Simulation summary

A 2D form of AgGa2S5Sb was studied in PBEsol+D3(BJ) (remark: doubtful), where its work function equals 3.87 eV. CGe5Si10 (#156) (+2% biaxial strain in the (0001) plane) was studied in AM05, where its density of states within about 0.4 eV of the Fermi level equals 0.079 states/eV per atom. CoIr2Pt (#99) (spins up-down-up-down) was studied in WC, where its density of states within about 0.4 eV of the Fermi level equals 1.383 states/eV per atom and its largest spin moment on one atom equals 0.791 μB. C7Ge5Si2 (#160) was studied in r²SCAN+rVV10, where its density of states within about 0.4 eV of the Fermi level equals 0.162 states/eV per atom.